Computed values

* solid Gd(C5Me5)2(C6H8N) (C6H8N has SMILES Cc1ccc(C)[n-]1), molecular crystal, space group P21/c, Z = 4 in the primitive cell, hypothetical structure based on the Y analogue: rev-vdW-DF2 average Gd–N bond length 2.319 Å, average Gd–C bond length 2.683 Å, shortest C···H contact between neighbouring molecules 2.51 Å, shortest intermolecular H···H distance 2.15 Å, shortest intermolecular C···C distance 3.42 Å
* solid Gd(C13H32N3Si2)2(C6H16NSi) (C13H32N3Si2 has SMILES CC(C)N=C([N-]C(C)C)N([Si](C)(C)C)[Si](C)(C)C, C6H16NSi has SMILES CC(C)[N-][Si](C)(C)C), molecular crystal, space group P21/c, 4 formula units per primitive cell, hypothetical packing copied from the Ce analogue: rev-vdW-DF2 average Gd–N bond length 2.372 Å, shortest intermolecular H···H distance 1.98 Å, shortest C···H contact between neighbouring molecules 2.81 Å, shortest intermolecular C···C distance 3.61 Å